Simulation summary

We ran r²SCAN on r²SCAN+rVV10 geometries on a vacuum-separated ZrO2 (-111) slab containing 6 cation layers and constructed from the monoclinic structure (space group P21/c) (bare, doped with 2 Sm for Zr and 1 O vacancy per 44 Å² cell, dopants in the second cation layer) (remark: the same calculation in r2SCAN+rVV10 missed its lab check; includes a move of the O vacancy to the surface) and found that its segregation energy relative to the film midplane, with E_seg < 0 meaning segregation is favourable is -0.491 eV per Sm.